When a bilayer of α-In2Se3 (fourfold side down) on α-In2Se3 (fourfold side up) with its upper layer shifted 5/12 of the cell's long diagonal from AcBbA AbBcA stacking (under a vertical pressure of 0.5 GPa, sites lettered from the bottom, anions in capitals, AcBbA BcCaB is at 1/3) is calculated with r2SCAN+rVV10 (remark: not checked against measurements; a layer's own planes slip at some shifts, so it may keep its form only by symmetry), the energy (enthalpy) relative to AcBbA BcCaB stacking is 12.24 meV per unit cell, the perpendicular distance between facing atomic planes of neighbouring layers is 3.079 Å and the electrostatic potential difference (vacuum above minus vacuum below) is -1.1 mV.